Computed values

Q: What does DFT (PBEsol) give for MgPb₃S₂Se₂ (Cm, No. 8)?
A: The effective mass of electrons is 0.22 m₀.

Task: estimate the r2SCAN meta-GGA result for LiTaN₂ (R-3m, No. 166).
Answer: effective mass of electrons 0.68 m₀

Q: What does DFT (PBEsol) give for CdS (P3m1, No. 156) (+3% biaxial strain in (0001), no Poisson relaxation)?
A: The effective mass of electrons is 0.10 m₀.
As measured, unstrained CdS (phase not stated) has an electron mass of 0.2 m_e (isotropic).

Q: What does rSCAN give for MgTiO₃ (C2/m, No. 12) (+3% biaxial strain in (001), no Poisson relaxation)?
A: The effective mass of electrons is 4.94 m₀.

Task: estimate the DFT-LDA result for BaCaW2O8 (I-4) (at 10 GPa).
Answer: effective mass of electrons 1.96 m₀

Task: estimate the GLLB-SC result for Ge2SiN4 (P21/m).
Answer: effective mass of electrons 0.34 m₀

Q: What does DFT (PBEsol) give for CdBeSSe (P3m1)?
A: The effective mass of electrons is 0.15 m₀.

Task: estimate the DFT-LDA result for LaLuTa₂O₈ (C2, No. 5) ((100) biaxial strain, ε = -2.4%).
Answer: effective mass of electrons 1.33 m₀

Q: What does DFT (PBE) give for a 2D slab of Ge₂SSe (biaxially strained in plane by +1.2%) (remark: doubtful)?
A: The effective mass of electrons is 0.21 m₀.

Task: estimate the DFT-LDA result for α-Si₃N₄ ((10-10) biaxial strain, ε = +2.4%).
Answer: effective mass of electrons 0.56 m₀
Measurements on Si3N4 (amorphous) find an electron mass of 0.5 m_e (film, approximate value).

Task: estimate the DFT (PBE) result for CdHfCl6 (R-3m) (remark: doubtful).
Answer: effective mass of electrons 1.85 m₀

Task: estimate the PBE+D3(BJ) result for P₄O₃S₃ (C2, No. 5).
Answer: effective mass of electrons 0.63 m₀

Task: estimate the r2SCAN meta-GGA result for Na₃V₆N₁₁ (P4bm, No. 100) (under an applied pressure of 4 GPa).
Answer: effective mass of electrons 1.65 m₀

Q: What does WC give for Zn2CdGa2GeO8 (Cm) (-1.5% uniaxial strain along [010])?
A: The effective mass of electrons is 0.15 m₀.

Task: estimate the DFT (PBEsol) result for BaSrTiZrO₆ (F-43m, No. 216) ((001) biaxial strain, ε = -0.8%).
Answer: effective mass of electrons 0.58 m₀

Task: estimate the DFT (PBE) result for GeSi2O6 (C222) (+1% uniaxial strain along [001], other dimensions held).
Answer: effective mass of electrons 0.54 m₀

Task: estimate the DFT-LDA result for Ba₃SrTa₂O₉ (P-3m1, No. 164).
Answer: effective mass of electrons 0.66 m₀

Task: estimate the DFT-LDA result for Cs₂Al₂SO₃ (R-3m, No. 166).
Answer: effective mass of electrons 0.33 m₀

Task: estimate the DFT (PBE) result for Li₂MnV₃O₈ (R3m, No. 160) (under an applied pressure of 4 GPa) (remark: doubtful: the gap is so narrow that the bands may be inverted).
Answer: effective mass of electrons 1.71 m₀

Q: What does PW91 give for LaAlO₃ (I4/mcm, No. 140) ([110]–[001] shear strain: +4.5%)?
A: The effective mass of electrons is 0.67 m₀.

Task: estimate the r2SCAN meta-GGA result for Ga2AlAs3 (P3m1).
Answer: effective mass of electrons 0.08 m₀

Task: estimate the GFN1-xTB (tight binding) result for SnSi₆C₇ (R3m, No. 160) (under an applied pressure of 8 GPa).
Answer: effective mass of electrons 0.75 m₀

Task: estimate the r2SCAN meta-GGA result for LiCuGa₂Se₄ (I-4, No. 82).
Answer: effective mass of electrons 0.16 m₀

Task: estimate the DFT (PBE) result for GeHf₂N₄ (I-42d, No. 122).
Answer: effective mass of electrons 0.57 m₀

Task: estimate the r2SCAN meta-GGA result for PbTiO₂S (P4mm, No. 99) (under an applied pressure of 10 GPa) (remark: doubtful).
Answer: effective mass of electrons 0.80 m₀

Task: estimate the SCAN result for Hf₃SiO₈ (Immm, No. 71).
Answer: effective mass of electrons 0.87 m₀

Task: estimate the DFT (PBEsol) result for CdMg₄S₅ (P3m1, No. 156).
Answer: effective mass of electrons 0.29 m₀

Task: estimate the rSCAN result for Ru4GeSi3 (R3) (remark: doubtful: the gap is so narrow that the bands may be inverted).
Answer: effective mass of electrons 1.18 m₀

Q: What does r2SCAN+rVV10 give for RbKAl₂Cl₈ (Cmmm, No. 65)?
A: The effective mass of electrons is 0.53 m₀.

Task: estimate the PW91 result for Cs2TiCl6 (Fm-3m).
Answer: effective mass of electrons 3.43 m₀

Task: estimate the DFT-LDA result for a sheet of Ge2TeSe (-1% uniaxial strain along a shortest lattice vector).
Answer: effective mass of electrons 0.17 m₀

Q: What does r2SCAN+rVV10 give for Pb₁₀S₉Se (C2/m, No. 12) (remark: doubtful)?
A: The effective mass of electrons is 0.17 m₀.